DFT results

At the HSE06 level, Mn2AlIn (P4/mmm) shows a V/N of 18.2 Å³ per atom.
According to r²SCAN, Mg2Zn3S2Te3 (R3m) has a V/N of 26.5 Å³ per atom.
According to SOGGA11, Sc3AlN4 (Pm-3m) (10 GPa) has a V/N of 10.3 Å³ per atom.
According to r2SCAN+D3(BJ), GaPSiSe (P3m1) has a V/N of 22.3 Å³ per atom.
According to SevenNet-0 (machine-learned potential), PdCu2Sn4 (R-3m) has a V/N of 21.2 Å³ per atom.
According to r²SCAN, K2CrH5 (P4/mmm) (remark: not the ground state) has a V/N of 16.0 Å³ per atom.
At the HSE06 level, LiMgHgBi (F-43m) shows a V/N of 22.9 Å³ per atom.
At the PBEsol level, RuCu2Al (F-43m) shows a V/N of 12.5 Å³ per atom.
At the SevenNet-l3i5 (machine-learned potential) level, TiTa5 (P2/m) shows a V/N of 18.1 Å³ per atom.
According to PBEsol, MgCdInBi (Pmmm) has a V/N of 24.8 Å³ per atom.
According to GAM, TiTaNb4N6 (P-6m2) has a V/N of 10.6 Å³ per atom.
According to TPSS, WInO4 (Cmmm) (under biaxial strain of +1% in the (001) plane) has a V/N of 12.5 Å³ per atom.
According to PET-MAD-S 1.6 (machine-learned potential), Al2CF2 (P-3m1) has a V/N of 10.6 Å³ per atom.
According to WC, SrGeN2 (I-42d) has a V/N of 14.4 Å³ per atom.
At the r²SCAN level, CaLa2SnO6 (R3) shows a V/N of 14.5 Å³ per atom.
According to PBEsol, LaCoNiB2 (I-4m2) has a V/N of 12.8 Å³ per atom.